First-principles data

Formula & Functional & Calculated smallest valence-to-conduction band gap at the same k-point [eV] \\
\hline
α-AsS & r2SCAN+D3(BJ) & 1.996 \\